Calculated properties

## monoclinic fergusonite LuNbO4, -1% equibiaxial strain in (001)
PBEsol0+SOC results
mean atomic volume: 11 Å^3/atom

## Co2Si2Ti in I4/mmm, #139, using the Co2HfSi2 cell parameters
DFT (LDA) results
average DOS within approximately ±0.2 eV of the Fermi level: 0.599 states/eV per atom